First-principles data

We ran rev-vdW-DF2//r2SCAN+rVV10 on the removal of one surface atom as SiI2(g) on Si(100)-(2×1), with one H on each dimer atom, after replacing 1.7 H per nm² by I (1.18 nm² cell) (remark: not checked against measurements; an upper bound) and found that its removal energy (at the easiest site found, with any ligands taken from the surface) is 5.66 eV.